First-principles data

orthorhombic CaYZn4 (Immm), (1 0 0) surface, 6.6 Å film by LDA => density of states within about 0.2 eV of the Fermi level 0.865 states/eV per atom
tetragonal WTi3C4 (I4/mmm) by r²SCAN => density of states within about 0.2 eV of the Fermi level 0.278 states/eV per atom
orthorhombic Ti2Ga (Cmcm) by LDA => density of states within about 0.2 eV of the Fermi level 1.085 states/eV per atom
hexagonal Eu (P6_3/mmc) by PBEsol (remark: doubtful) => density of states within about 0.2 eV of the Fermi level 1.901 states/eV per atom
tetragonal Zr2Ge (I4/mmm) by PBEsol => density of states within about 0.2 eV of the Fermi level 0.553 states/eV per atom, shear modulus (Hill average) 64.46 GPa, Young's modulus (Hill average) 165.7 GPa, elastic constant C11 176.8 GPa, elastic constant C12 132.2 GPa, elastic constant C13 66.75 GPa
Ta4AuC2As (P-6m2), (11-20) surface, 6.5 Å film by r²SCAN => density of states within about 0.2 eV of the Fermi level 0.533 states/eV per atom
hexagonal Hf4AlC2Te (P-6m2) by HSE06 => density of states within about 0.2 eV of the Fermi level 0.145 states/eV per atom
monoclinic Zr2PtGe (P2_1/m), (1 0 0) surface, 10.2 Å film by HISS => density of states within about 0.2 eV of the Fermi level 0.449 states/eV per atom
tetragonal RuRh4Al5 (P4/mmm), (1 1 0) surface, 6.3 Å film by HSE12 => density of states within about 0.2 eV of the Fermi level 0.223 states/eV per atom
tetragonal Co3Si (I4/mmm), (1 0 0) surface, 3.5 Å film by HSE06 => density of states within about 0.2 eV of the Fermi level 0.160 states/eV per atom, spin polarisation near the Fermi level 76.00 %, largest spin moment on one atom 1.794 μB
tetragonal TaNbCrRu (P4mm), (1 1 0) surface, 8.7 Å film by r²SCAN (remark: doubtful: the cells may be in different spin or electronic states, so their differences needn't come from the stated change) => density of states within about 0.2 eV of the Fermi level 0.934 states/eV per atom
Ti2CAs (R-3m), (11-20) surface, 6.3 Å film by PBEsol => density of states within about 0.2 eV of the Fermi level 0.512 states/eV per atom
orthorhombic Zr2Ru3PdSi3 (Amm2), (1 1 0) surface, 5.3 Å film by PBEsol => density of states within about 0.2 eV of the Fermi level 0.638 states/eV per atom
orthorhombic Ti2TaSi6 (C222), (0 0 1) surface, 13.1 Å film by HSE03 => density of states within about 0.2 eV of the Fermi level 0.438 states/eV per atom
tetragonal PtGaAl4 (I4_1/amd), (1 1 0) surface, 8.4 Å film by r²SCAN+SOC (remark: doubtful) => density of states within about 0.2 eV of the Fermi level 0.374 states/eV per atom
Cu2Sn3 (P63/mmc) by r²SCAN => density of states within about 0.2 eV of the Fermi level 0.382 states/eV per atom
SrZnSn2 (P21/m), (010) surface, 13.5 Å film by PBEsol => density of states within about 0.2 eV of the Fermi level 0.346 states/eV per atom
tetragonal TiTaMo2 (P4mm) by HSE06 => density of states within about 0.2 eV of the Fermi level 0.814 states/eV per atom, mean Fermi velocity 5.212 10⁵ m/s
hexagonal Sc3ZnAl3Ge2 (P-62m), (10-10) surface, 17.6 Å film by HISS => density of states within about 0.2 eV of the Fermi level 0.284 states/eV per atom
MgSc2N (P63/mmc), (11-20) surface, 6.4 Å film by r²SCAN+D3(BJ)-ATM => density of states within about 0.2 eV of the Fermi level 0.981 states/eV per atom
cubic HfPdCuIn (F-43m), (1 1 0) surface, 13.6 Å film by TM => density of states within about 0.2 eV of the Fermi level 0.563 states/eV per atom
YbPdBi (F-43m) by v2-sregTM => density of states within about 0.2 eV of the Fermi level 0.755 states/eV per atom, mean Fermi velocity 4.407 10⁵ m/s
UNi2In (Fm-3m) by HSE06 => density of states within about 0.2 eV of the Fermi level 0.963 states/eV per atom, mean Fermi velocity 2.342 10⁵ m/s
tetragonal Pt2CuIn (I4/mmm), (1 0 0) surface, 6.0 Å film by r²SCAN+SOC => density of states within about 0.2 eV of the Fermi level 0.376 states/eV per atom